{"formula": "Cd2SeTe", "case": "sheet", "xc": "r²SCAN", "density of states within about 0.2 eV of the Fermi level [states/eV per atom]": 0.162}
{"formula": "Ni3Ag2Cu2", "sg": "C2/m", "xc": "HSE12s", "remark": "doubtful: the cell isn't fully relaxed", "density of states within about 0.2 eV of the Fermi level [states/eV per atom]": 0.240, "spin polarisation near the Fermi level [%]": -7.71, "largest spin moment on one atom [μB]": 1.025}
{"formula": "MgPd4Ag4", "sg": "I4/mmm", "case": "+1.5% equibiaxial strain in (110)", "xc": "PBEsol", "density of states within about 0.2 eV of the Fermi level [states/eV per atom]": 0.347, "energy relative to the unstrained cell [meV/atom]": 2.416, "mean in-plane stress, positive in tension [GPa]": 1.573}
{"formula": "W5Al", "sg": "C2/m", "xc": "PBEsol", "density of states within about 0.2 eV of the Fermi level [states/eV per atom]": 0.534, "shear modulus (Hill average) [GPa]": 127.7, "Young's modulus (Hill average) [GPa]": 331.4, "Poisson's ratio (Hill average)": 0.297, "longitudinal speed of sound in a polycrystal [km/s]": 5.122, "transverse speed of sound in a polycrystal [km/s]": 2.750}
{"formula": "Zr4NiPdGe2Si2", "sg": "Cm", "xc": "BEEF-vdW", "density of states within about 0.2 eV of the Fermi level [states/eV per atom]": 0.494}
{"formula": "Zr2RuPt3Si4", "sg": "P-4m2", "case": "P = 5 GPa", "xc": "r²SCAN+rVV10", "density of states within about 0.2 eV of the Fermi level [states/eV per atom]": 0.324}
{"formula": "Na2Zn2GeSn", "sg": "P-6m2", "case": "on the lattice of Sr2Zn2GeSn", "xc": "LDA+U", "density of states within about 0.2 eV of the Fermi level [states/eV per atom]": 0.534}
{"formula": "Nb2W3Mo4", "sg": "P-3m1", "xc": "AM05", "density of states within about 0.2 eV of the Fermi level [states/eV per atom]": 0.415}
{"formula": "Mg5Zn", "sg": "Amm2", "xc": "HSE06", "density of states within about 0.2 eV of the Fermi level [states/eV per atom]": 0.291}
{"formula": "Sr2V2O5", "sg": "Pmmm", "xc": "LDA", "density of states within about 0.2 eV of the Fermi level [states/eV per atom]": 0.490, "largest spin moment on one atom [μB]": 0.034}
{"formula": "Au3Cu", "sg": "Pmmn", "case": "+0.8% equibiaxial strain in (001)", "xc": "PBEsol", "density of states within about 0.2 eV of the Fermi level [states/eV per atom]": 0.315, "energy relative to the unstrained cell [meV/atom]": 1.386, "mean in-plane stress, positive in tension [GPa]": 1.391}
{"formula": "FeCo2Ga", "sg": "Fm-3m", "case": "P = 3 GPa", "xc": "PBEsol+SOC", "density of states within about 0.2 eV of the Fermi level [states/eV per atom]": 0.318, "largest spin moment on one atom [μB]": 2.718, "largest orbital moment on one atom, in size [μB]": 0.051}